Crystal, Symmetry, Case, Method, Remark, Result
4H-silicon carbide, -, "As–vacancy defect pair (As_{Si}–V_{C}), on the C h site and the Si h site, net spin polarization 0 μB in the +1 charge state and 1 μB in the 0 charge state", HISS, this method missed its lab check, (+/0) donor level above the valence band 2.35 eV; (+/0) donor level below the conduction band 1.33 eV
monoclinic hafnium dioxide, "P21/c, No. 14", B interstitial (B_{i}), r²SCAN with HSE06 band edges, a lower state may be missing; the host's gap may be too narrow, (3+/+) transition level above the valence band 3.71 eV; (3+/+) transition level below the conduction band 1.97 eV; (+/-) transition level above the valence band 4.71 eV; (+/-) transition level below the conduction band 0.97 eV